DFT results

r2SCAN run on Pd2CuAg5 (space group P4/mmm) finished: shear modulus of elasticity = 35 GPa, Young's modulus = 95 GPa
r2SCAN+rVV10 run on LaSnI (space group C2/m, no. 12) finished: magnetic moment = 0.00 μB per atom
r2SCAN+rVV10 run on Ca(OH)I (space group Pnma, no. 62) finished: self-trapping energy of the hole polaron = 0.29 eV, hole polaron level depth (ε_pol − E_VBM) = 1.30 eV
r2SCAN+rVV10 run on Sc8Sn4O11F10 (space group P1, no. 1) finished: V/N = 12.6 A^3/atom
HSE06 defect energies in mass action run on 4H-SiC crystal grown in hydrogen (10^−1 bar, 1700 °C, anion share 1) with Al incorporated at 10^18.3 cm⁻³ and then heat-treated at 1200 °C (remark: hydrogen from H2 or its compound with the anion, whichever gives it the lower chemical potential) finished: log10 of the hole concentration in cm⁻³ = 17.26, base-10 logarithm of the compensating charge per cubic centimeter = 12.62, chemical potential excess over saturation = -0.992 eV
r2SCAN+rVV10 run on vanadium monosulfide (VS) (space group Pmmn, no. 59), (110) slab finished: surface formation energy = 1.96 J/m²
PBEsol run on GaN: GaN with 1 O added, and 1 Ga and 1 N removed, in charge state −1, structure 626a9b finished: energy referenced to the starting point = -1.26 eV
r2SCAN+rVV10 run on BaMg2Pt (010) (space group Cmcm, no. 63) finished: surface formation energy = 0.64 J/m²
PBE run on YAl2Ge2 (space group P-3m1), (10-11) surface finished: work function = 3.58 eV
r2SCAN+U ΔSCF estimate, scaled to measurement run on potassium sodium hexafluorosilicate (KNaSiF6) (space group F-43m, no. 216), site: K finished: estimated lowest Eu²⁺ 4f→5d absorption energy = 3.99 eV
r2SCAN run on Re2Os2Pt (space group Cmcm) finished: mass per unit volume = 21.86 g/cm³, formation energy with respect to competing phases = 12 meV per atom, atomisation energy per atom = 7.54 eV per atom, Fermi-level density of states = 0.46 per eV per atom
r2SCAN+rVV10 run on BiSF (space group R-3m, no. 166) finished: calculated E_gap = 1.43 eV